When orthorhombic vanadium dioxide (No. 29) (u: 7.5, double counting: following, kelvin: 600) is calculated with PBEsol+DMFT at 600 K with U = 7.5 eV, the proportion of states on the magnetic ions at the poorer edge of the DMFT band gap, defined as 0 if the gap is absent or set by a broad band is 0.0 %. We ran PBEsol+DMFT at 600 K on monoclinic manganese(III) fluoride (No. 15) (double counting: following, kelvin: 600) and found that its proportion of states on the magnetic ions at the poorer edge of the DMFT band gap, defined as 0 if the gap is absent or set by a broad band is 79 %.